Calculated properties

With r2SCAN+rVV10, we obtain for Bi₄GeSe₇ (space group P3̄m1) a mh* (ab plane) of 0.28 m₀ and an effective hole mass along the crystallographic c axis of 0.81 m₀.
With r2SCAN meta-GGA, we obtain for ordered PbZr₀.₅Ti₀.₅O₃ (space group P4mm) a mh* (ab plane) of 0.47 m₀ and an effective hole mass along the crystallographic c axis of 1.3 m₀.
With r2SCAN+U, we obtain for KMo₂(P₂O₇)₂ (space group P1̄) an a-axis hole mass mh,a of 2.8 m₀ and a hole mass along an axis tilted 13° from [011] of 49 m₀.
With r2SCAN meta-GGA, we obtain for Ag2CuP4O12 (space group C2/c) a hole effective mass mh* at 13° from [001] of 2.4 m₀ and a hole effective mass at 13° from the normal to the bc plane of 6.5 m₀.
With r2SCAN meta-GGA, we obtain for CaCuPdF6 (space group P42nm) a mh* (ab plane) of 3.9 m₀.
Calculations on HgCd₂Te₃ (space group Cmc2₁) with r2SCAN+rVV10 yield a b-axis hole mass mh,b of 0.69 m₀, an a-axis hole mass mh,a of 0.69 m₀ and an effective hole mass along the crystallographic c axis of 1.0 m₀.
Calculations on CsBeVO4 (space group Pnma) with r2SCAN meta-GGA yield a b-axis hole mass mh,b of 1.2 m₀ and an effective hole mass along the crystallographic c axis of 1.4 m₀.
Calculations on CaYAgSe₃ (space group P2₁/m) with r2SCAN meta-GGA yield a b-axis hole mass mh,b of 0.31 m₀, a hole effective mass at 6° from the normal to the bc plane of 2.4 m₀ and a hole effective mass mh* at 6° from [001] of 19 m₀.